First-principles data

1. KRb3Te6U2 [No. 12]: r²SCAN+rVV10 electron m* (∥ b) 3.2 mₑ
2. B6EuFe2 [No. 71]: r2SCAN principal component of the electric field gradient at the europium site 6.96 ×10²¹ V/m², η of the EFG at Eu 0.27, absolute value of eQV_zz/h at the europium nucleus 152 MHz, highest Eu NQR frequency 44.9 MHz, principal component of the electric field gradient at the iron site -6.49 ×10²¹ V/m², η of the EFG at Fe 0.41